Simulation summary

formula  space group  case  method  remark  relaxation energy in charge state -2, from the equilibrium geometry of charge state -3 [eV]  Huang–Rhys factor in charge state -2, starting from the geometry of charge state -3  energy of the effective phonon mode at charge -2, 1D configuration coordinate for the -2/-3 transition [meV]  relaxation energy in charge state -3, from the equilibrium geometry of charge state -2 [eV]  Huang–Rhys factor in charge state -3, starting from the geometry of charge state -2  energy of the effective phonon mode at charge -3, 1D configuration coordinate for the -2/-3 transition [meV]
β-Si3N4  P6_3/m, No. 176  substitutional phosphorus on the silicon site (P_{Si}), net spin 1 μB at charge -2 and 0 μB at charge -3  r2SCAN  it has rearranged away from the named sites; one charge is never the lowest (negative U); such values missed their lab check  1.29  26  44  1.27  22  52